* amorphous In-Zn oxide (In:Zn = 1:3), Zn atom (bonded to 4 O at 1.94 to 2.02 Å), defect-free, quenched sample 2: r2SCAN (remark: such values missed their lab check; a learned potential made the glass) ⁶⁷Zn quadrupolar coupling constant C_Q 13.8 MHz, asymmetry parameter of the nuclear quadrupole interaction 0.81